Computed values

5-layer stack of WS2 in AbA CaC AcA BaB AbA stacking, stacking sequence read from the bottom up, capital letters denote anions / DFT (LDA) (remark: not checked against measurements; the LDA lacks long-range dispersion) / interlayer binding energy (per interface) 12.38 meV/Å²
parallel bilayer of ZrS2 on H-MoTe2 sliding from AbA BcA to AbA CaB stacking, stacking listed bottom to top, anions in uppercase, layers strained to a common in-plane lattice constant / optB86b-vdW (remark: not checked against measurements; rough, as the gap is nearly or fully closed; sensitive to the choice of valence shells) / interlayer binding energy (in AbA BcA stacking) 25.32 meV/Å² / sliding barrier (out of AbA BcA stacking) 36.65 meV per unit cell / sliding barrier per area (out of AbA BcA stacking) 3.300 meV/Å² / sliding barrier (out of AbA CaB stacking) 2.30 meV per unit cell / peak interlayer shear stress (out of AbA BcA stacking) 588 MPa
5-layer stack of BN in Ab Ca Ab Bc Cb stacking, stacking sequence read from the bottom up, capital letters denote anions / r2SCAN+rVV10 (remark: not checked against measurements) / interlayer binding energy (per interface) 21.48 meV/Å² / electrostatic potential step (vacuum above minus below) 128.6 mV / out-of-plane 2D polarization (positive upward) 1.139 pC/m
stack of α-In2Se3-type In2S3 (fourfold side up), α-In2Se3-type In2S3 (fourfold side down) and α-In2Se3-type In2S3 (fourfold side down) (bottom to top) in AcBbA BaAcB AbBcA stacking, stacking sequence read from the bottom up, capital letters denote anions / r2SCAN+rVV10 (remark: not checked against measurements; rough, as the gap is nearly or fully closed) / interlayer binding energy (per interface) 15.81 meV/Å² / electrostatic potential step (vacuum above minus below) -1338.2 mV / out-of-plane 2D polarization (positive upward) -11.849 pC/m
parallel InSe bilayer along the AbbA BccB → AbbA CaaC sliding path, +4% in-plane biaxial strain, sites labeled bottom to top, uppercase for anions and lowercase for cations / DFT (LDA) (remark: not checked against measurements; the LDA lacks long-range dispersion) / interlayer binding energy 11.66 meV/Å²
single-layer MoSe2 stacked on polar single-layer In2S3 with the α-In2Se3 structure, 2×2 top layer, 30° interlayer rotation, √3×√3 polar bottom layer strained to fit, its intrinsic dipole pointing away from MoSe2 above its sixfold side / optB86b-vdW (remark: not checked against measurements; rough, as the gap is nearly or fully closed) / interlayer binding energy 19.19 meV/Å² / interlayer spacing between the facing atomic planes 3.320 Å
3-layer stack of α-In2Se3 (fourfold side down) in AbBcA BaAcB AbBcA stacking, stacking sequence read from the bottom up, capital letters denote anions / r2SCAN+rVV10 (remark: not checked against measurements; rough, as the gap is nearly or fully closed) / interlayer binding energy (per interface) 16.60 meV/Å² / electrostatic potential step (vacuum above minus below) -2968.0 mV / out-of-plane 2D polarization (positive upward) -26.279 pC/m
4-layer stack of GaS in AbbA BccB AbbA BccB stacking, stacking sequence read from the bottom up, capital letters denote anions / DFT (LDA) (remark: not checked against measurements; the LDA lacks long-range dispersion) / interlayer binding energy (per interface) 8.47 meV/Å²
a 4-layer stack of H-MoTe2 in AbA CaC BcB CbC stacking, sites lettered from the bottom, anions in capitals / DFT (LDA) (remark: not checked against measurements; the LDA lacks long-range dispersion) / interlayer binding energy (per interface) 14.28 meV/Å²
a 5-layer stack of WSe2 in AbA BcB CaC AcA BaB stacking, sites lettered from the bottom, anions in capitals / r2SCAN+rVV10 (remark: not checked against measurements) / interlayer binding energy (per interface) 22.05 meV/Å² / electrostatic potential step (vacuum above minus below) -48.9 mV / out-of-plane 2D polarization (positive upward) -0.433 pC/m
antiparallel PtS2 bilayer undergoing an interlayer translation from the AbC AcB to the AbC BaC registry, +4% in-plane biaxial strain, sites labeled bottom to top, uppercase for anions and lowercase for cations / optB86b-vdW (remark: not checked against measurements; sensitive to the choice of valence shells) / interlayer binding energy 24.40 meV/Å² / sliding barrier 28.76 meV per unit cell / sliding barrier per area 2.445 meV/Å² / peak interlayer shear stress 580 MPa
antiparallel bilayer of MoSe2 sliding from AbA BaB to AbA CbC stacking, stacking sequence read from the bottom up, capital letters denote anions / r2SCAN+rVV10 (remark: not checked against measurements) / interlayer binding energy (in AbA BaB stacking) 21.65 meV/Å² / sliding barrier (out of AbA BaB stacking) 24.62 meV per unit cell / sliding barrier per area (out of AbA BaB stacking) 2.607 meV/Å² / sliding barrier (out of AbA CbC stacking) 4.51 meV per unit cell / peak interlayer shear stress (out of AbA BaB stacking) 552 MPa